Task: estimate the r²SCAN result for sulfur on the phosphorus sublattice at the P-core 90° Shockley partial dislocation in InP in F-43m (Burgers vector 1/6⟨112⟩, line along ⟨110⟩, glide plane (111), core structure: glide set, with the double-period reconstruction, one defect per 16.7 Å of line) (remark: not checked against measurements; includes the potential of a charged line, which depends on the cell).
Answer: Fermi level above the bulk VBM at which the defect at the core changes between charge states +1 and -1 0.53 eV